DFT results

| compound | case | functional | remark | result |
|---|---|---|---|---|
| rock-salt MgO with 1 Al for Mg and 1 N for O in 16 formula units | lowest arrangement found, stress-free, space group I4mm | GGA-PBEsol | not checked against measurements | softest optical mode frequency at Γ (32 atoms per cell, LO-TO splitting not included) 215 cm-1; frequency of the highest zone-center optical mode (32 atoms per cell, no LO/TO splitting) 686 cm-1 |
| BaTiO3/CaTiO3 superlattice (perovskite structure, (111) orientation) | 3 and 1 cation planes in turn, stress-free, space group P1 | GGA-PBEsol | not checked against measurements | softest optical mode frequency at Γ (40 atoms per cell, LO-TO splitting not included) 77 cm-1; frequency of the highest zone-center optical mode (40 atoms per cell, no LO/TO splitting) 796 cm-1 |
| perovskite BaZrO3 with 1 Ga for Zr and 1 Ta for Zr in 8 formula units | lowest arrangement found, stress-free, space group P4/m | GGA-PBEsol | not checked against measurements | softest optical mode frequency at Γ (40 atoms per cell, LO-TO splitting not included) 53 cm-1; frequency of the highest zone-center optical mode (40 atoms per cell, no LO/TO splitting) 813 cm-1 |
| perovskite CaTiO3 with 2 Sr for Ca and 2 Hf for Ti in 8 formula units | one quasi-random cell, stress-free, space group Cc | GGA-PBEsol | not checked against measurements | softest optical mode frequency at Γ (40 atoms per cell, LO-TO splitting not included) 53 cm-1; frequency of the highest zone-center optical mode (40 atoms per cell, no LO/TO splitting) 823 cm-1 |